DFT results

When KNa2(IO3)3 in P3c1, #158 is calculated with r2SCAN, the D_calc is 4.07 g/cm3, the energy above the lowest-energy combination of other phases is 26 meV atom⁻¹ and the E_coh per atom is 3.10 eV/atom.
When CaPtBi in F-43m, #216 is calculated with anisotropic Eliashberg theory in PBEsol, the superconducting critical temperature Tc (anisotropic Migdal–Eliashberg) is 0.4 K.